Calculated properties

Q: What does BEEF-vdW give for Ba2ZnNAs [P21/m] (remark: doubtful: it includes the strain energy of another functional's geometry)?
A: The formation energy is -0.79 eV per atom.

Q: What does HSE06 hybrid DFT give for the (100) face of Ag7Cu2 [C2/m] (4.3 Å film)?
A: The computed band gap is 0.00 eV.

Task: estimate the DFT-LDA result for Ge2SnSiO8 [Imm2] (remark: doubtful: it includes the strain energy of another functional's geometry).
Answer: formation energy -2.22 eV per atom

Q: What does HSE06 hybrid DFT give for the (110) surface of HgZnSSe [P2221] (16.3 Å film)?
A: The computed smallest direct gap is 1.733 eV.

Task: estimate the HSE06 hybrid DFT result for the (110) face of Ta3Ag2 [I4/mmm] (9.5 Å film).
Answer: density of states within about 0.2 eV of the Fermi level 0.503 states/eV per atom

Task: estimate the HSE06 hybrid DFT result for the (110) face of post-perovskite MgGeO3 (10.8 Å film).
Answer: surface energy 1.58 J/m²

Q: What does HSE12s give for the (001) face of Au5Ag6Sn [Immm] (18.4 Å film)?
A: The work function is 4.41 eV.

In the lab, bulk RhAsS (phase not stated) shows a band gap of 1.2 eV.
Task: estimate the HSE06 hybrid DFT result for the (001) face of RhAsS [P213] (11.5 Å film).
Answer: computed band gap 0.87 eV

Q: What does r2SCAN meta-GGA give for a neutral aluminum monovacancy (V_Al) (site 2 of 3) in Sr2Pt3AgAl4 [P-4m2] (30-atom cell)?
A: The mean outward shift of the defect site's first shell of neighbours is 0.090 Å and the largest shift of a host atom is 0.136 Å.

Q: What does r2SCAN meta-GGA give for the (110) face of alpha-MnO2 (6.9 Å film) (remark: not the ground state)?
A: The ionization potential is 7.33 eV.

Q: What does HSE06 hybrid DFT give for nitrogen incorporated on the oxygen sublattice (N_O) (next to 6 Cd) in Cd4HgO5 [C2/m] (1 in 15) (remark: doubtful: it includes the strain energy of another functional's geometry)?
A: The substitution energy is 5.27 eV.

Q: What does r2SCAN meta-GGA give for cadmium incorporated on the germanium sublattice (Cd_Ge) in GeS2 [I-42d] (1 in 10)?
A: The net spin moment of the cell is 1.999 μB and the largest spin moment on one atom is 0.223 μB.

Task: estimate the DFT (PBEsol) result for BaPt2InSn [P21/m].
Answer: bulk modulus 90 GPa

Q: What does SevenNet-0 (machine-learned potential) give for MgCr5Te6Se2 [R3m]?
A: The shear modulus (Hill average) is 14.24 GPa, the Young's modulus (Hill average) is 39.22 GPa, the highest zone-centre vibration of the computed cell is 289.2 cm⁻¹, the energy of mixing from MgCr5Te8 and MgCr5Se8 in the F-43m structure is 10.99 meV/atom, the Poisson's ratio (Hill average) is 0.378 and the longitudinal speed of sound in a polycrystal is 3.624 km/s.

Task: estimate the r2SCAN meta-GGA result for Au2Al [Cmc21].
Answer: density of states within about 0.4 eV of the Fermi level 0.185 states/eV per atom

Task: estimate the DFT (PBEsol) result for the (110) face of ScTa4Fe5 [P4/mmm] (4.3 Å film).
Answer: surface energy 2.38 J/m²